Sc₄SbBi₃ in P2/c | GGA-PBEsol | N(E) within ~0.4 eV of E_F: 0.222 states/eV per atom | G_H: 33.63 GPa | E_VRH: 86.32 GPa | Poisson's ratio from the Hill-averaged bulk and shear moduli: 0.283
ω-tungsten diboride, substitutional Pd impurity at the W site, dopant: Pd, 25% | LDA | N(E) within ~0.4 eV of E_F: 0.242 states/eV per atom
InPt₆Co in Pmmm | r²SCAN | N(E) within ~0.4 eV of E_F: 0.750 states/eV per atom | maximum local spin moment: 2.381 μ_B
Y₈Ge₅Te in I4̄, neutral Te self-interstitial, supercell of 28 atoms | HSE | N(E) within ~0.4 eV of E_F: 0.527 states/eV per atom
Cu₄NiZr in F4̄3m, neutral Ni on the Cu site, supercell of 24 atoms | r²SCAN | N(E) within ~0.4 eV of E_F: 0.499 states/eV per atom
RuCa₆O₈ in Fm3̄m, substitutional Ir impurity at the Ru site, substituted fraction x = 1/4 | GGA-PBEsol | N(E) within ~0.4 eV of E_F: 0.294 states/eV per atom | spin polarization ratio near the Fermi energy: -64.90 % | total spin moment m_s of the cell: 6.997 μ_B | maximum local spin moment: 1.351 μ_B
CuScGe in P6̄2m, substitutional In impurity at the Ge site (next to 6 Cu and 3 Sc), dopant: In, 16.7% | HSE | N(E) within ~0.4 eV of E_F: 0.210 states/eV per atom
Mo₂Ta₂Se₅Te₃ in P3m1, neutral Ta self-interstitial, supercell of 36 atoms | r²SCAN (remark: doubtful: the cells may differ in a second way, such as a distortion that only some of them made, so their differences needn't come from the stated change) | N(E) within ~0.4 eV of E_F: 0.346 states/eV per atom | total spin moment m_s of the cell: 0.000 μ_B | maximum local spin moment: 0.000 μ_B
Zr₂Al₄C₅ in C2/m, substitutional Cu impurity at the Al site (site 2 of 2), substituted fraction x = 1/12 | LDA | N(E) within ~0.4 eV of E_F: 0.262 states/eV per atom
Al₄Cu₄WTa₃ in Cm, neutral Cu on the Al site (next to 2 Al, 4 Cu and 6 Ta), supercell of 36 atoms | r²SCAN (remark: doubtful: the average over energy may be far from the value at the Fermi level itself, and can even change the other way) | N(E) within ~0.4 eV of E_F: 0.491 states/eV per atom
YSc2Pd4In in R-3m, neutral Sc-on-Y antisite, 32-atom cell | LDA | N(E) within ~0.4 eV of E_F: 0.618 states/eV per atom
Ti₆CN₂O₃ in P1̄, neutral Ti vacancy defect (next to 1 C, 2 N and 3 O), supercell of 36 atoms | HISS | N(E) within ~0.4 eV of E_F: 0.249 states/eV per atom
ordered Hf₀.₅Ti₀.₅Te₂ in P2/m, substitutional Ta impurity at the Hf site, substituted fraction x = 1/4 | HSE06+D3(BJ) | N(E) within ~0.4 eV of E_F: 0.340 states/eV per atom
ZnRh₂Ir in I4̄m2, neutral Ir on the Rh site (site 1 of 2), supercell of 32 atoms | HSE (remark: doubtful: the average over energy may be far from the value at the Fermi level itself, and can even change the other way) | N(E) within ~0.4 eV of E_F: 0.517 states/eV per atom
Cu₄Pt₃ in R3, substitutional Ni impurity at the Cu site (site 1 of 2), substituted fraction x = 1/16 | LDA | N(E) within ~0.4 eV of E_F: 0.762 states/eV per atom
ordered InP₀.₅Sb₀.₅ in P1̄, substitutional Ge impurity at the P site (6-fold site), substituted fraction x = 1/9 | OFR2 | N(E) within ~0.4 eV of E_F: 0.320 states/eV per atom
Fe5Co3B8 in Pm, neutral B vacancy (site 3 of 8), 32-atom cell | r²SCAN | N(E) within ~0.4 eV of E_F: 0.501 states/eV per atom | spin polarization ratio near the Fermi energy: -38.42 % | total spin moment m_s of the cell: 16.09 μ_B | maximum local spin moment: 2.108 μ_B
cubic titanium trialuminide | HSE | N(E) within ~0.4 eV of E_F: 0.445 states/eV per atom
ZnMn₂V in P4/mmm, neutral Zn on the vanadium site, supercell of 32 atoms | SOGGA (remark: doubtful) | N(E) within ~0.4 eV of E_F: 0.656 states/eV per atom | spin polarization ratio near the Fermi energy: -20.84 % | total spin moment m_s of the cell: 30.63 μ_B | maximum local spin moment: 2.758 μ_B
AlB2-type chromium diboride, substitutional Ga impurity at the Cr site, substituted fraction x = 1/8 | HSE12s | N(E) within ~0.4 eV of E_F: 0.163 states/eV per atom | spin polarization ratio near the Fermi energy: 17.88 % | total spin moment m_s of the cell: 16.76 μ_B | maximum local spin moment: 2.616 μ_B
Nb₅BSi₃ in P6₃/mcm, substitutional Ga impurity at the B site, substituted fraction x = 1/4 | GGA-PBEsol | N(E) within ~0.4 eV of E_F: 0.463 states/eV per atom
VSe₂ (vanadium(IV) selenide) in P6₃/mmc, neutral Se vacancy defect (site 2 of 2), supercell of 36 atoms | r2SCAN+D3(BJ)-ATM | N(E) within ~0.4 eV of E_F: 0.417 states/eV per atom | spin polarization ratio near the Fermi energy: 44.07 % | total spin moment m_s of the cell: 14.34 μ_B | maximum local spin moment: 1.736 μ_B
6R-tantalum(IV) selenide in R3m, substitutional Si impurity at the Se site (site 3 of 4), substituted fraction x = 1/16 | r2SCAN+D3(BJ) | N(E) within ~0.4 eV of E_F: 0.457 states/eV per atom
Nb₂TiZr₂N₅ in I4mm, substitutional C impurity at the N site (next to 2 Nb and 4 Zr), substituted fraction x = 1/25 | r²SCAN | N(E) within ~0.4 eV of E_F: 0.392 states/eV per atom
Cs2Ag2CrTe4 in C2/m | AM05 | N(E) within ~0.4 eV of E_F: 0.459 states/eV per atom | spin polarization ratio near the Fermi energy: 20.64 % | maximum local spin moment: 3.220 μ_B
Ta₂Ba₃NaO₉ in P3̄m1, neutral Ba vacancy defect (site 1 of 2), supercell of 30 atoms | HSE (remark: doubtful: a reported test of magnetic order or of stability may not show what is said of it) | N(E) within ~0.4 eV of E_F: 0.434 states/eV per atom
Ti3VC2N2 in P4/mmm, Nb substituting for V, 1 in 4 | GGA-PBEsol | N(E) within ~0.4 eV of E_F: 0.402 states/eV per atom
Ta₃Ba₂NaO₉ in P3̄m1 | GGA-PBEsol | N(E) within ~0.4 eV of E_F: 0.190 states/eV per atom
Rh₆HfSiP₃ in P6̄, substitutional C impurity at the P site, dopant: C, 16.7% | LDA | N(E) within ~0.4 eV of E_F: 0.460 states/eV per atom
ZrHfGe₂As₂ in P4mm, substitutional P impurity at the As site (5-fold site), substituted fraction x = 1/8 | BLYP | N(E) within ~0.4 eV of E_F: 0.337 states/eV per atom
VSb3Se8 in R-3m | rVV10 | N(E) within ~0.4 eV of E_F: 0.523 states/eV per atom | spin polarization ratio near the Fermi energy: 13.36 % | G_H: 16.02 GPa | E_VRH: 41.66 GPa | stiffness matrix element C11: 88.69 GPa | stiffness matrix element C12: 30.47 GPa
Ba₂FeTaO₆ (barium iron tantalate) in P4/mmm, neutral Ba self-interstitial, supercell of 30 atoms | GGA-PBEsol (remark: not the ground state) | N(E) within ~0.4 eV of E_F: 0.246 states/eV per atom | spin polarization ratio near the Fermi energy: -50.68 % | total spin moment m_s of the cell: 11.53 μ_B | maximum local spin moment: 3.182 μ_B